At the HSE06 with spin-orbit coupling level, Bi2Sb2C3H6Te5Cl2 in P1, no. 1 shows a HSE06+SOC band gap indirectness (E_dir − E_g) of 0.03 eV.
At the HSE06 with spin-orbit coupling level, PbCO3 in R3m shows a HSE06+SOC band gap indirectness (E_dir − E_g) of 0.05 eV, a valley splitting energy at the top of the valence band with the HSE06 hybrid functional of 10 meV and a Rashba character of the spin texture around the conduction band minimum in HSE06 of 48 %.
According to HSE06 with spin-orbit coupling, Sr3Ca2Hf4O13 in Cmc21 has a HSE06+SOC band gap indirectness (E_dir − E_g) of 0.00 eV.
According to HSE06 with spin-orbit coupling, RbPbAt3 in R3c, no. 161 has a HSE06+SOC band gap indirectness (E_dir − E_g) of 0.00 eV.
According to HSE06 with spin-orbit coupling, PbPoS3 in R3c has a HSE06+SOC band gap indirectness (E_dir − E_g) of 0.01 eV.
At the HSE06 with spin-orbit coupling level, CuHgGaTe3 in Cm, no. 8 shows a HSE06+SOC band gap indirectness (E_dir − E_g) of 0.00 eV.
According to HSE06 with spin-orbit coupling, BiAuS2 in P3m1, no. 156 has a HSE06+SOC band gap indirectness (E_dir − E_g) of 0.28 eV, a valley splitting energy at the top of the valence band with the HSE06 hybrid functional of 196 meV and a Rashba character of the spin texture around the conduction band minimum in HSE06 of 100 %.
At the HSE06 with spin-orbit coupling level, K8Sr4Hg4BiSb3As4 in Pm, no. 6 shows a HSE06+SOC band gap indirectness (E_dir − E_g) of 0.00 eV.
According to HSE06 with spin-orbit coupling, AgHgGaTe3 in Cm, no. 8 has a HSE06+SOC band gap indirectness (E_dir − E_g) of 0.00 eV.
At the HSE06 with spin-orbit coupling level, Sr5BiS2F9 in P4mm, no. 99 shows a HSE06+SOC band gap indirectness (E_dir − E_g) of 0.01 eV.
At the HSE06 with spin-orbit coupling level, OsAlP in Aea2, no. 41 shows a HSE06+SOC band gap indirectness (E_dir − E_g) of 0.25 eV.
At the HSE06 with spin-orbit coupling level, Tl2ZnO2 in P3m1, no. 156 shows a HSE06+SOC band gap indirectness (E_dir − E_g) of 0.20 eV, a valley splitting energy at the top of the valence band with the HSE06 hybrid functional of 85 meV and a Rashba character of the spin texture around the conduction band minimum in HSE06 of 100 %.
At the HSE06 with spin-orbit coupling level, BiZn(OH)Te2·5H2O in Cm shows a HSE06+SOC band gap indirectness (E_dir − E_g) of 0.13 eV, a valley splitting energy at the top of the valence band with the HSE06 hybrid functional of 0.000 meV and a Rashba character of the spin texture around the conduction band minimum in HSE06 of 99 %.
According to HSE06 with spin-orbit coupling, orthorhombic bismuth metasilicate in Cmc21, no. 36 has a HSE06+SOC band gap indirectness (E_dir − E_g) of 0.03 eV.
According to HSE06 with spin-orbit coupling, Pb3BiAuSeS4 in Cm, no. 8 has a HSE06+SOC band gap indirectness (E_dir − E_g) of 0.06 eV.